Simulation summary

Ca2O8P2Zn (C2/m, no. 12) by an optimally tuned hybrid with spin-orbit coupling -> theoretical electronic band gap 7.62 eV
Be4Mo(0 0 1) slab (I4/mmm, no. 139) by r²SCAN -> γ_surf 2.31 J/m2
Fe3Ge2Mn3(10-10) slab (P-6m2, no. 187) by r²SCAN (remark: on the MnGe side of (10−10), next to Fe, Ge and Mn) -> energy barrier for N2 dissociation from the molecularly adsorbed state (r²SCAN) 1.39 eV, dissociative adsorption barrier of gas-phase N2 (r2SCAN) 1.11 eV, ETS for N2 dissociation in r2SCAN 1.115 eV
Ti2VIn (P4/mmm) by GGA-PBEsol -> mean atomic volume 16.6 Å^3/atom
beta-lead tellurite by HSE -> theoretical direct gap Eg^dir 4.05 eV
chalcopyrite Ga0.5Al0.5As by r²SCAN -> mass per unit volume 4.49 g/cc, E_compound − E_competing phases 4 meV per atom
kesterite-type copper magnesium tin selenide(1 1 0) slab by r²SCAN+rVV10 -> γ_surf 0.88 J/m2
Cd8FeHg3Te12 (P1, no. 1) by HSE -> theoretical electronic band gap 1.30 eV
Sr3V2O8 (strontium orthovanadate) (R-3, no. 148) by r²SCAN -> formation energy -3.13 eV atom⁻¹
Bi4Hg3Sb2 (C2/c, no. 15) by r²SCAN -> theoretical electronic band gap 0.00 eV
Cd8Ge7P16Sn (I-4, no. 82) by r²SCANh -> mean atomic volume 22.7 Å^3/atom
BiCsKSn(0 2 1) slab (Pbcm, no. 57) by r²SCAN+rVV10 -> γ_surf 0.33 J/m2
Li5Mn2Fe3O10 (P-1) by r²SCAN+U -> bulk elastic modulus 126 GPa
AuCs2Pd2 (R-3m, no. 166) by r²SCAN+rVV10 -> mass per unit volume 5.62 g/cc, E_compound − E_competing phases 1 meV per atom, atomization energy per atom 2.99 eV atom⁻¹, electronic DOS g(EF) 0.52 per eV per atom
Cd2Cl2P (P21/c, no. 14) by r²SCAN -> clamped-ion permittivity ε∞ computed with the r2SCAN functional 5.12
MnPd5(0001) slab (P-62m, no. 189) by RPBE -> DFT-RPBE adsorption energy Ead of molecularly adsorbed O2 -0.71 eV
HgIn2O4 (Fd-3m, no. 227) by r²SCAN+rVV10 -> theoretical electronic band gap 0.66 eV
post-perovskite magnesium metagermanate (Cmcm, no. 63), carbon interstitial defect by r²SCAN, against HSE06's band edges -> EC − ED 1.70 eV, acceptor ionization energy ΔEA from the valence band edge 4.25 eV, depth of the defect's deepest level from the nearer band edge 2.32 eV
Ag5SiO4 (Pnnm) by r²SCAN (on a learned potential's structures, which DFT didn't relax again where its forces were small, with any size correction from that potential's own relaxations) (remark: here with no correction for the supercell's size) -> diffusion barrier of interstitial copper along the most favourable path 0.631 eV
Zr4O (R-3), (11-26) surface by RPBE -> RPBE ΔE_ads(*H) -1.15 eV
La4Sb3 (I-43d), (111) surface by r²SCAN+rVV10 -> γ_surf 1.10 J/m2
MgNb2O6 (Pbcn) by r²SCAN -> bulk elastic modulus 150 GPa
Ce3Ge4Li4 (Immm, no. 71) by r²SCAN+rVV10 -> elongation of the Wulff shape 1.1, ECS flatness 1.01, proportion of the equilibrium particle surface occupied by the dominant facet type 28 %, Wulff-averaged surface energy 1.204 J/m2, ΔEf (5 nm particle) -0.509 eV atom⁻¹, ECS sphericity 0.95
Y4In2N (I4/mmm) by r²SCAN+rVV10 -> formation energy -0.95 eV atom⁻¹
AgPd2Se3 (P-3m1, no. 164) by r²SCAN -> mean atomic volume 20.5 Å^3/atom
monoclinic gallium telluride (C2/m, no. 12) by r²SCAN+rVV10 -> formation energy -0.42 eV atom⁻¹ [lab value: formation enthalpy = -78 kJ/mol (298 K, calorimetry)]
PbCN2 (lead cyanamide) (Pnma, no. 62), nitrogen vacancy by a hydrogen-like model (on r²SCAN+rVV10's band mass) (remark: a hydrogen-like estimate) -> EC − ED 0.01 eV, depth of the defect's deepest level from the nearer band edge 0.01 eV
Al35IrN36 (P3m1, no. 156) by r²SCAN -> shear modulus G 118 GPa, Young's modulus 297 GPa
Al4La3Pt4 (Immm, no. 71) by r²SCAN -> mass per unit volume 9.60 g/cc, E_compound − E_competing phases -23 meV per atom, atomization energy per atom 5.63 eV atom⁻¹, electronic DOS g(EF) 0.43 per eV per atom
zinc-blende magnesium selenide, chlorine at the selenium position by a hydrogen-like model (on r²SCAN+rVV10's band mass) (remark: a hydrogen-like estimate) -> donor ionisation energy EC − ED calculated with DD-RSH-CAM 0.07 eV, depth of the deepest CTL from the closest band edge (DD-RSH-CAM functional) 0.07 eV
Ba3GaZn2(1 3 1) slab (C2/c, no. 15) by GGA-PBEsol -> γ_surf 0.53 J/m2
ilmenite-type cadmium metastannate by a fit to the RPA's screening (on r²SCAN's bands) -> inverse screening radius 1.42 Å⁻¹